Calculated properties

Si(110) surface with each topmost Si atom bonded to one H atom, etch step Cl2(g) → Cl (on a further H) + Cl (on the site's own Si and its neighbour Si), with the surface's Si-Si (the named bond) and Si-H parted, which frees HCl (the first reaction of Cl2 near the Si-Si chain bond of (*Si)(*SiH)SiCl2; once the site has reacted with 1 HCl), 1.25 nm² cell
functional: HSE06-D3(BJ)//r2SCAN+rVV10
remark: not checked against measurements
adsorption energy E_ads before reaction (negative = exothermic): -0.26 eV
E(product) − E(separated reactants): -0.74 eV

bare α-Al2O3(0001), reaction NH3 → NH2* + H* (dissociative adsorption), 1.37 nm² cell
functional: r2SCAN+rVV10
remark: this method missed its lab check on barriers
Ea (relative to the adsorbed state): 0.91 eV
TS energy vs. separated reactants: -0.91 eV
activation energy of the reverse reaction: 0.06 eV

XeF2 on clean Cu(111), coverage 1.14 per nm², reacted: split into Xe (unbound) and 2 × F (on Cu), 2 Xe-F bonds opened
functional: rev-vdW-DF2
remark: the same calculation in r2SCAN+rVV10 missed its lab check
adsorption energy of the reacted state relative to the gas-phase molecule (negative if exothermic): -4.40 eV

gaseous MnO3Cl, name: chlorotrioxomanganese
functional: ωB97M-V//ωB97X-D3(BJ)
remark: not checked against measurements; unsure, as CCSD(T) disagrees; the double hybrid and the other functionals disagree; spin-contaminated
vertical IE: 12.12 eV
first adiabatic ionization energy (cation relaxes to a rearranged structure): 10.45 eV

amorphous TiO2 surface bearing 4.1 OH groups per nm², reaction [C6H6N]* + Ru(tmm)(CO)3 → [C6H6N]Ru(tmm)(CO)2* + CO (Ru(tmm)(CO)3 = tricarbonyl(trimethylenemethane)ruthenium) at a full inhibitor layer of aniline (bound by aniline + OH* → C6H6N* + H2O; 2.7 per nm²), 1.46 nm² cell
functional: r2SCAN+rVV10
remark: not checked against measurements; one patch of a glass that a learned potential made
reaction energy before product desorption, relative to the separated reactants: -0.08 eV

breakdown of SiH2OH already adsorbed on molybdenum (110) into SiH2* and OH*
functional: RPBE//rev-vdW-DF2
barrier height from the adsorbed reactant to the transition state: 0.71 eV

SiMe3(NHSiMe3) adsorbed on fluorinated monoclinic HfO2(001), with 7.6 bridging F per nm², coverage 0.95 per nm², intact
functional: ωB97M-V//r2SCAN+rVV10
remark: not checked against measurements; one of several forms of this termination; the surface is metastable, as it has a lower form
ΔE_ads (negative means binding): -1.15 eV

elementary step COOH(ad) → CO(ad) + OH(ad) on ε-TaN(10-11) terminated by N atoms
functional: optB88-vdW//rev-vdW-DF2
remark: the same calculation in rev-vdW-DF2 missed its lab check
barrier height from the adsorbed reactant to the transition state: 0.59 eV

dimerized (100) face of Si0.5Ge0.5 (2×1 reconstruction, every dimer atom singly H-terminated), reaction Ge-H* + Hf(NMe2)4 → Ge-Hf(NMe2)3* + HNMe2 (Hf(NMe2)4 = tetrakis(dimethylamido)hafnium), 1.22 nm² cell, gas at 10 Pa
functional: transition-state theory on r2SCAN+rVV10
remark: this method missed its lab check on sticking probabilities; one random arrangement of the alloy
log10 of the site-normalized net reaction rate in s⁻¹ at 150 °C, with competing channels neglected: 1.3
log10 of the site-normalized net reaction rate in s⁻¹ at 250 °C, with competing channels neglected: 0.6
log10 of the site-normalized net reaction rate in s⁻¹ at 350 °C, with competing channels neglected: 0.1
log10 of the site-normalized net reaction rate in s⁻¹ at 450 °C, with competing channels neglected: -0.2

amorphous InGaZnO4 of low density (5.53 g/cm³), O atom (neighbours Ga at 1.94 Å (which has 3 O), Ga at 1.94 Å (4 O), Zn at 2.17 Å (4 O), In at 2.27 Å (4 O); 2.7 Å from the defect) at an O vacancy holding one H (charge +1; as H on metal; the missing O was bonded to 1 In and 2 Ga; nearest metals Ga at 1.8 Å, Ga at 1.8 Å, In at 2.2 Å, Zn at 3.4 Å and In at 3.4 Å)
functional: r2SCAN ΔSCF
remark: not checked against measurements; a learned potential made the glass; without the cell's charged background, about 0.2 eV higher per unit of positive charge
O 1s core-level shift (CLS) from the mean O binding energy in the pristine film: 1.38 eV

NH3-mediated Si–O bond hydrolysis in Si(OSiH3)2(OH)–OSiH3 (SiO2 cluster model) in water, 3 further explicit waters, etchant at 1 mol/L, associative path
functional: ωB97M-V/SMD//B3LYP-D4
remark: this method missed its lab check
largest free energy barrier at 25 °C measured from the reactants or any preceding minimum: 58.6 kJ mol⁻¹
decadic logarithm of the Eyring–Polanyi rate per bond in s⁻¹ at 25 °C with etchant at 1 mol dm⁻³: 2.5
per-bond log_10(k_TST/L mol⁻¹ s⁻¹) at 25 °C in the dilute limit: 2.5

ordered Ge0.25Si0.75 (space group P-4m2), Sr on the Ge site (SrGe), an ordered alloy
functional: G0W0 from r2SCAN + r2SCAN relaxation energies
remark: not converged with the cell's size; not checked against measurements
charge-state transition level (-1/0) referenced to the VBM: 0.64 eV

the reaction MoO2(NH)* → MoO2N* + H* on Mo/N-terminated β-Mo2N(001)
functional: rev-vdW-DF2
nitrogen-hydrogen distance in the activated complex (bond being broken): 1.44 Å
abs(ν_imag) at the TS, rigid slab: 1300 1/cm
net Bader charge on the adsorbate in the activated complex: -1.51 e
E_ZPE(TS) − E_ZPE(IS): -0.18 eV

an O vacancy in a stack of monoclinic HfO2(001) between TiN(111) electrodes, 0.9 Å from the electrode's outer plane at interface 2, at a site bonded to 1 Hf + 3 Ti, 6.3×10¹³ per cm²
functional: HSE06
remark: one site in one model; far spins add noise; not checked against measurements
E_f at the electrode's EF (O2 molecule reference): 4.99 eV
ΔE_scav for this O taking an inner N site of the electrode, with the N displaced towards or into the interface, negative if favorable: 5.17 eV
E_scav(O), this site → pre-existing V_N in the electrode (negative = exothermic): 0.67 eV
interface segregation energy of O from this site, nearer interface (negative if favourable): -0.35 eV

SiH2(NEt2)2 adsorbed on bare NiSi(010), in the setting Pnma, whose b is the shortest axis, coverage 0.44 per nm², intact
functional: vdW-DF2
remark: the thin slab distorts; the surface is metastable, as it has a lower form
shortest interfacial Si-Ni bond, adsorbate Si to substrate Ni: 2.29 Å

reaction [Fe(NH3)4(H2O)2]³⁺ + NH3 ⇌ [Fe(NH3)5(H2O)]³⁺ + H2O in aqueous solution
functional: r2SCAN-D4/SMD//B3LYP-D4 with no outer waters
remark: the same calculation in ωB97M-V/SMD missed its lab check; the method's mean absolute error on like measurements is 8.8 log units
log10 of the association constant at 25 °C: 6.1

AsF2 + Cl⁺ + 2e⁻ channel in the electron ionization of gas-phase AsF2Cl
functional: B2GP-PLYP-D3(BJ)//ωB97X-D3(BJ)
remark: not checked against measurements
thermochemical threshold at 0 K: 16.29 eV

In-Ga-Zn oxide (amorphous, 2:1:2 metal atomic ratio), O atom (bonded to 1 In, 1 Ga and 1 Zn at 1.82 to 2.15 Å), defect-free, quenched sample 4
functional: LAK on r2SCAN geometries
remark: such values missed their lab check; a learned potential made the glass
NQCC C_Q for ¹⁷O: 5.64 MHz

the gas-phase dissociation HfCp(OH)3⁺ → Hf(OH)3⁺ + Cp
functional: ωB97M-V//ωB97X-D3(BJ)
remark: not checked against measurements
D(0 K): 2.30 eV

CH2C(CH2)NH2* → CH2C(CH2)NH* + H* on the Si-terminated CoSi2(111) surface
functional: RPBE//rev-vdW-DF2
remark: not checked against measurements
energy change of the surface reaction, each species adsorbed on its own: -0.02 eV

SiBr3 adsorbed on Si-terminated t-MoSi2(112)
functional: r2SCAN+rVV10//rev-vdW-DF2
remark: the same calculation in rev-vdW-DF2 missed its lab check
formation energy referenced to gas-phase HBr, SiH4 and H2: -3.73 eV

amorphous In-Ga-Zn oxide (In:Ga:Zn = 4:2:3), O atom (bonded to 1 Ga and 2 Zn; 3.97 Å from the defect) at an O vacancy holding two H (charge +2; as one H on metal and a hydroxyl; the missing O was bonded to 3 In and 1 Zn; nearest metals In at 2.0 Å, Zn at 2.1 Å, In at 2.3 Å, In at 2.7 Å and Ga at 3.1 Å)
functional: LAK on r2SCAN geometries
remark: such values missed their lab check; a learned potential made the glass
NQCC C_Q for ¹⁷O: 5.57 MHz

tetragonal (P42/nmc) Hf0.5Zr0.5O2 with La on 6.25% of the cation sites and P on 6.25% of the cation sites, stress-free, one quasi-random Hf14Zr14La2P2O64 cell
functional: r2SCAN+rVV10
remark: the tetragonal cell is distorted, and is tetragonal only on average
V per cation: 34.07 Å^3

zinc blende SiC, I on the C site (IC), charge +3, no free-carrier scattering
functional: PBEsol (partly with r2SCAN force constants) + T-matrix and Boltzmann transport
remark: the same calculation in r2SCAN missed its lab check on dopants that give free carriers; the defect's scattering is probably a little low; may not be converged in the phonon mesh; rough, as it's largely extrapolated to long waves; from a small supercell, whose images affect the defect strongly
lattice thermal conductivity at 300 K for a defect concentration of 1 × 10²¹ cm⁻³: 48.0 W m⁻¹ K⁻¹